DFT results

an isolated Cu adatom on one Ru layer pseudomorphic with Rh(111) was studied in r2SCAN+rVV10 (remark: this method missed its lab check on metal adatoms; the slab's magnetism may be an artefact; the added element's arrangement is assumed), where its ΔE_ads from the free atom (negative = exothermic) equals -3.706 eV. Ge_Si at the (0001) double Shockley stacking fault (2SSF) of type (6,2) in SiC (silicon carbide) in P6_3mc, no. 186 (4H polytype, Zhdanov numbers counted towards the Si face, charge 0) was studied in r2SCAN (VASP), where its V_rel (far from the fault) equals 3.0 Å3.